gaseous PF2, name: phosphorus difluoride by ωB97M-V//ωB97X-D3(BJ) -> proportion of P 3p character in the extra electron's orbital in the optimised anion structure 86 %, proportion of F 2p character in the extra electron's orbital in the optimised anion structure 11 %, rms radius of the anion orbital holding the extra electron after geometry relaxation 1.7 angstrom
gaseous PHBr, name: bromohydridophosphorus by ωB97M-V//ωB97X-D3(BJ) -> proportion of P 3p character in the extra electron's orbital in the optimised anion structure 90 %, proportion of Br 4p character in the extra electron's orbital in the optimised anion structure 9 %, rms radius of the anion orbital holding the extra electron after geometry relaxation 1.8 angstrom